First-principles data

monoclinic GeN8Si4Sn (Pm, No. 6), uniaxial strain ε = -3% along [001]
functional: HSE06@PBE
calculated smallest direct gap: 4.278 eV

trigonal AlGaN2 (P3m1, No. 156), (0001) plane strained biaxially by +2.25%
functional: GGA-PBE
strain normal to the (0001) plane: -1.056 %